{"formula": "La2Pt3Al4Sn", "sg": "P-4m2", "case": "Pb at the Sn position, 1 of 4 replaced", "xc": "r²SCAN+SOC", "density of states within about 0.4 eV of the Fermi level [states/eV per atom]": 0.539}
{"formula": "Ta2W3", "sg": "R-3m", "xc": "vdW-DF3-opt1", "density of states within about 0.4 eV of the Fermi level [states/eV per atom]": 0.473}
{"formula": "Pd3AuZn", "sg": "C2/c", "case": "(001) surface, 6.8 Å film", "xc": "GGA-PBEsol", "density of states within about 0.2 eV of the Fermi level [states/eV per atom]": 0.714}
{"formula": "ScZr12Al3", "sg": "P4/mmm", "case": "neutral Zr vacancy (site 4 of 5), relative to the pure elements, supercell of 32 atoms", "xc": "SevenNet-l3i5 (machine-learned potential)", "formation energy [eV]": 1.69}
{"formula": "Ti3MoPt", "sg": "Cmcm", "xc": "mBEEF", "remark": "doubtful: it includes the strain energy of another functional's geometry", "formation energy [eV per atom]": -0.61}
{"formula": "Pb3SnSe2Te2", "sg": "R3m", "case": "neutral Sn-on-Se antisite defect (next to 6 Pb), relative to the pure elements, supercell of 32 atoms", "xc": "HSE", "remark": "doubtful: it includes the strain energy of another functional's geometry", "formation energy [eV]": 2.92}
{"formula": "Hf3Pd2CuZn3", "sg": "P-62m", "xc": "DFT-LDA", "density of states within about 0.4 eV of the Fermi level [states/eV per atom]": 0.618}
{"formula": "Zr3Nb2N5", "sg": "C2/m", "case": "(100) facet, d_slab = 4.6 Å", "xc": "HSE", "calculated band gap [eV]": 0.00}
{"formula": "Tl2HgSiSe4", "sg": "I-42m", "xc": "GGA-PBEsol", "calculated widest gap near the Fermi level [eV]": 0.638, "calculated gap between filled and empty levels [eV]": 0.638}
{"formula": "Pt2NiCuAl2", "sg": "R3m", "xc": "HSE", "density of states within about 0.4 eV of the Fermi level [states/eV per atom]": 0.307}
{"formula": "Nb4B2SnAs", "sg": "P-6m2", "case": "(11-20) surface, 8.3 Å film", "xc": "GGA-PBEsol", "work function [eV]": 3.99}
{"formula": "LaAg2Sn", "sg": "P63/mmc", "case": "(10-10) facet, d_slab = 12.4 Å", "xc": "GGA-PBEsol", "surface energy [J/m²]": 1.11}